| crystal | space group | case | method | energy relative to the unstrained cell [meV/atom] | mean in-plane stress, positive in tension [GPa] |
|---|---|---|---|---|---|
| SiGe | P3m1 | +1.5% biaxial strain in the (0001) plane | GFN1-xTB (tight binding) | 5.023 | 2.255 |